Simulation summary

Crystal & System & Functional & Remark & Theoretical mean energy of the majority-spin Mo d level in the gap (above the valence band edge) [eV] & Theoretical bottom of the majority-spin Mo d level in the gap (above the valence band edge) [eV] & Theoretical top of the majority-spin Mo d level in the gap (above the valence band edge) [eV] & Filling of the majority-spin Mo d level in the gap [%] & Share on Mo of the majority-spin Mo d level in the gap [%] \\
\hline
α-Ga$_2$O$_3$ (R-3c) doped with Mo on 6.25% of the Ga sites (2.6×10²¹ cm⁻³) & periodically repeated neutral dopants, lattice constants fixed at the undoped r2SCAN values, no SOC & LAK on r2SCAN geometries & not checked against measurements & 2.74 & 2.67 & 2.86 & 100 & 79 \\